{"formula": "diamond cubic Si", "sg": "Fd-3m", "case": "Al on Si's site next to C on Si's site, charge -1, C3v symmetry, local vibrational mode: the 2nd highest of 2", "xc": "RPBE at r2SCAN's lattice", "harmonic frequency calculated in the 64-atom host supercell with one k-point [cm^-1]": 580}
{"formula": "bare Ru(0001) surface", "case": "band of the symmetric Ru-O stretch of O bonded to C and three Ru (mixed with the skeletal bend at Ru bonded to O and 9 Ru; motion of the slab's own bonds; one mode per cell) at the reacting site before the step OMe* + H* → MeOH (earlier: MeOH dissociates at a bond to H), simulation cell of 1.0 nm²", "xc": "PBEsol", "remark": "such values missed their lab check in r2SCAN+rVV10", "harmonic frequency ω [cm^-1]": 341}
{"formula": "fluorinated α-Al2O3(1-102), with 8.2 terminal F and 8.2 bridging F per nm²", "case": "band of the Al-F stretch of F bonded to Al (mixed with the motion of the slab's own bonds; the higher in wavenumber of 2 such; one mode per cell), simulation cell of 1.2 nm²", "xc": "rev-vdW-DF2", "remark": "such values missed their lab check in r2SCAN+rVV10", "harmonic frequency ω [cm^-1]": 913}
{"formula": "β-Si3N4(0001) with 6.0 NH2 and 6.0 NH per nm²", "case": "band of the antisymmetric N-H stretch of weakly hydrogen-bonded NH2 bonded to Hf and Si (one mode per cell) at the reacting site after the step N-H* + Hf(OMe)4 → N-Hf(OMe)3* + MeOH, 1.5 nm² cell", "xc": "rev-vdW-DF2", "remark": "such values missed their lab check in r2SCAN+rVV10; the product may have lower forms", "harmonic frequency ω [cm^-1]": 3482}